tetragonal TaVO5 (P4/n, no. 85) by r²SCAN+rVV10 → E_form -2.83 eV/atom
orthorhombic Rh2Pt (Immm, no. 71) by DFT-r2SCAN → E_form -0.02 eV/atom
monoclinic Sr2BiScO6 (P21/c, no. 14) by DFT-r2SCAN → E_form -2.68 eV/atom
tetragonal Y5Bi4Te5 (I4/mmm, no. 139) by r²SCAN+rVV10 → E_form -1.27 eV/atom
orthorhombic Mg2PdO4 (Cmmm, no. 65) by r²SCAN+rVV10 → E_form -2.01 eV/atom
tetragonal Pt4Cu3Ge (I4/mmm, no. 139) by DFT-r2SCAN → E_form -0.27 eV/atom
monoclinic AgAlP2S6 (P2/c, no. 13) by HSE06+D3 → E_form -0.53 eV/atom
hexagonal MgNb2B6 (P6/mmm, no. 191) by DFT-r2SCAN → E_form -0.63 eV/atom